* substitutional Ni on Al sites at the Σ5 (210)[001] STGB in L1₂ Al₃Sc, with 0.89 solute atoms per square nanometre: r²SCAN (remark: not checked against measurements) segregation energy relative to the equivalent site in bulk Al₃Sc (negative if bound), most stable site -0.96 eV